1. HfZrP2I2, sheet: PBE (remark: doubtful) ionization potential 4.46 eV
2. chalcopyrite CuGaSe2, +3% uniaxial deformation along [110]: PBEsol lattice parameter along the a axis 5.660 Å, c-axis length 10.88 Å, density ρ 5.553 g/cm³, mean nearest-neighbor separation 2.400 Å, smallest first-neighbour distance of selenium 2.389 Å, distance from selenium to the furthest atom in its first coordination sphere 2.450 Å; vs expt.: unstrained CuGaSe2 (chalcopyrite, I-42d): a = 5.618, c = 11.01 Å (298 K), density 5.56 g/cm³